DFT (PBE) predicts that Pb4 Pt1 (Ccce) has a density of states within about 0.2 eV of the Fermi level of 0.481 states/eV per atom.
DFT (PBE) gives Ba2 Hf1 O6 Re1 (P4/mmm) a density of states within about 0.2 eV of the Fermi level of 0.269 states/eV per atom.
rev-vdW-DF2 gives NbWMoSi6 (Fmm2) a density of states within about 0.2 eV of the Fermi level of 0.284 states/eV per atom.
DFT (PBEsol) predicts that YZnIn (Imma) (+3% uniaxial strain along [010], other dimensions held) has a density of states within about 0.2 eV of the Fermi level of 0.807 states/eV per atom.
When Mn2As (tetragonal, P4/nmm) is measured, the ordered moment is 3.5 μB (for Mn, 290 K, Mn II site). DFT (PBE) gives Mn2As (dimanganese arsenide) (P4/nmm) (alternating spin-up and spin-down (110) planes) a density of states within about 0.2 eV of the Fermi level of 0.658 states/eV per atom, a spin polarisation near the Fermi level of 32.23 % and a largest spin moment on one atom of 2.924 μB.
DFT (PBEsol) gives Sn2CGe (Pmn21) a density of states within about 0.2 eV of the Fermi level of 0.093 states/eV per atom.
DFT (PBEsol) gives NaCl-type copper(II) oxide a density of states within about 0.2 eV of the Fermi level of 0.752 states/eV per atom and a mean Fermi velocity of 4.589 10⁵ m/s.
BLYP predicts that C54 titanium disilicide (Fddd) has a density of states within about 0.2 eV of the Fermi level of 0.362 states/eV per atom.
DFT (PBEsol) predicts that Fe3 Ni2 Pd1 (C2/m) ((001) biaxial strain, ε = +1%) has a density of states within about 0.2 eV of the Fermi level of 0.845 states/eV per atom, a spin polarisation near the Fermi level of -59.00 %, a largest spin moment on one atom of 2.741 μB, an energy relative to the unstrained cell of 2.222 meV/atom and a mean in-plane stress, positive in tension of 3.092 GPa.
DFT (PBE) gives Ni1 Pd2 Pt1 Si2 (P-4m2) ((100) biaxial strain, ε = -0.75%) a density of states within about 0.2 eV of the Fermi level of 0.478 states/eV per atom.
DFT-LDA predicts that Co1 La2 O6 Sn1 (Fm-3m) (external pressure of 5 GPa) has a density of states within about 0.2 eV of the Fermi level of 0.157 states/eV per atom and a largest spin moment on one atom of 0.000 μB.
DFT (PBEsol) predicts that a sheet of NbWS4 has a density of states within about 0.2 eV of the Fermi level of 0.450 states/eV per atom.
rev-vdW-DF2 gives Pt3 S1 Se5 (P3m1) a density of states within about 0.2 eV of the Fermi level of 0.205 states/eV per atom.
DFT (PBE) gives Co3 Fe3 Ga2 Ir2 (P4mm) a density of states within about 0.2 eV of the Fermi level of 0.495 states/eV per atom, a spin polarisation near the Fermi level of -33.51 % and a largest spin moment on one atom of 2.945 μB.
DFT-LDA predicts that ZrN (Fm-3m) (on the lattice of TiN) has a density of states within about 0.2 eV of the Fermi level of 0.244 states/eV per atom and a mean Fermi velocity of 12.79 10⁵ m/s.
DFT (PBE) predicts that Cd1 Mg1 (Fd-3m) (lattice parameters set to LiCd values) has a density of states within about 0.2 eV of the Fermi level of 0.329 states/eV per atom and a mean Fermi velocity of 11.27 10⁵ m/s.